First-principles data

Compound; System; Functional; Remark; Result
amorphous InGaZnO4; "O atom (neighbours Ga at 1.91 Å (which has 5 O), In at 2.11 Å (5 O), In at 2.15 Å (6 O); 2.41 Å from the defect) at an O vacancy (charge 0; the missing O was bonded to 1 In and 3 Ga; nearest metals Ga at 1.8 Å, Ga at 2.3 Å, Ga at 2.3 Å, In at 2.4 Å and Ga at 3.6 Å)"; LAK ΔSCF on r2SCAN geometries; "not checked against measurements; a learned potential made the glass; it may ionize in a larger cell"; EB(O 1s) − ⟨EB(O 1s, defect-free film)⟩ -0.53 eV
perovskite CaTiO3 with 1 La for Ca and 1 N for O in 8 formula units; lowest arrangement found, stress-free, space group P1, pseudocubic axes a ≤ b ≤ c; GGA-PBEsol; "the same calculation in r2SCAN+rVV10 missed its lab check; functionals disagree on how polar it is; the cell is polar, so this may be a frozen ferroelectric's response"; "soft-mode frequency ωs in the a direction 64 cm⁻¹; frequency of the soft mode polarized along b 91 cm⁻¹; soft-mode frequency along the c axis 64 cm⁻¹; Δε_soft/ε_ion along a 0.16; soft-mode fraction of the ionic dielectric constant along b 0.48; proportion of the ionic dielectric response along c arising from the soft phonon 0.48"
SiGe (F-43m) with Pb on 3.12% of the Ge sites (7.3×10²⁰ cm⁻³); ordered alloy, periodic array of neutral dopants, at the undoped r2SCAN lattice, no spin-orbit coupling; TASK on r2SCAN geometries; not checked against measurements; "v_doped/v_undoped (conduction band velocity, supercell folding corrected, at the filling level for one electron per dopant) 1; Bloch character of the unfolded conduction band at the filling level for one electron per dopant atom 94 %; lead admixture in the conduction band at the level reached if each dopant gave one electron 2.4 %; conduction-band character from the original atom on the dopant site before substitution, at the one-electron-per-dopant Fermi level 1.6 %"
Al(CH₃)₃Cl on Mo(321); -; rev-vdW-DF2; some starts fell apart, so it may be short-lived; "minimum adsorbate–surface Al–Mo distance 2.67 angstrom; minimum adsorbate–surface C–Mo distance 2.36 angstrom; minimum adsorbate–surface Cl–Mo distance 2.60 angstrom; longest intra-adsorbate Al-C bond length 2.52 angstrom; r(Al–Cl) within the adsorbate 2.42 angstrom"